Computed values

tetragonal Ni$_{9}$InSn$_{2}$ in P4/mmm; PET-OMat-S (machine-learned potential); second-order elastic constant C$_{44}$: 94.21 GPa; ν$_{VRH}$: 0.309; polycrystalline P-wave velocity: 5.239 km s⁻¹; S-wave velocity of the polycrystalline material: 2.752 km s⁻¹; Debye temperature derived from elastic moduli: 390.4 K